Cp adsorbed on Si-terminated NiSi2(111) precovered with 15.6 Si per nm², 1.15 nm² cell by rev-vdW-DF2 -> shortest C–Si bond length between adsorbate and surface 1.95 Å, longest carbon-carbon bond length in the adsorbate 1.48 Å